Simulation summary

compound & system & functional & remark & excess energy of the relaxed damaged cell over the undamaged cell following a recoil of 9.95 eV [eV] \\
\hline
InGaAs2 (indium gallium arsenide) & As knock-on, CuAu-ordered zinc blende, struck atom bonded to 2 Ga and 2 In, 144-atom supercell at 0 K, kick about 3° off [111] and 70° off the nearest bond, aimed 2.2 Å wide of the As atom 3.3 Å ahead & r²SCAN molecular dynamics & not checked against measurements & 5.49 \\